crystal, symmetry, system, method, remark, ²⁹Si Fermi contact term [MHz], anisotropic part b of the silicon-29 hyperfine interaction (where A∥ = a + 2b) [MHz]
α-quartz silica, "P3221, #154", "N_O-P_Si complex, charge -1, spin 1/2, about C1 symmetry, nucleus: Si with 4 O at 1.60 to 1.62 Å, 2.99 Å from the atom with the most spin", DD-PBE0 on HSE06 geometries, this charge is never the stable one; the isotropic part lacks core polarization, 11.1, 0.47